Computed values

| Crystal | Space group | Theory | E_f [eV per atom] |
|---|---|---|---|
| Li4Fe3MoO8 | R-3m | r2SCAN+U | -1.96 |